Task: estimate the AM05 result for a neutral Sn vacancy (3-fold site) in PbSn2ZnS4 (Cm) (32-atom cell, from the pure elements) (remark: doubtful: it includes the strain energy of another functional's geometry).
Answer: ΔEf 1.53 eV

Task: estimate the HSE06+D3(BJ) result for AsSeCl (P3m1).
Answer: calculated band gap 1.69 eV

Task: estimate the r2SCAN meta-GGA result for Ta substituting for Sc in ScCo3B2 (P6/mmm) (1 in 6).
Answer: ΔE_sub 0.80 eV

Task: estimate the HSE12s result for Ru substituting for Ta in L12 TaRh3 (Pm-3m) (1 in 8).
Answer: N(E) within ~0.4 eV of EF 0.548 states/eV per atom